At the r²SCAN on HSE06 geometries level, a defect pair of interstitial hydrogen and a sulfur substitutional in Si (charge 0, spin 1/2, about C3v symmetry, nucleus: Si with 1 H at 1.52 Å and 3 Si at 2.33 Å, 4.53 Å from the atom with the most spin) (remark: the cell is far too small for this state) shows a spin density integrated over the atom's Voronoi cell of 0.006 electrons. According to HISS, a Ge dangling bond (backed by two Si and one Ge) near the interface of SiO2 on relaxed Si0.5Ge0.5(001) (0.9 Å into the Si0.5Ge0.5 from interface 1, total charge 0, reaction: Ge-H → bare Ge + H in a nearby bond) (remark: one path at one site in one model; the same calculation in HSE06 missed its lab check) has a forward barrier height of 2.47 eV.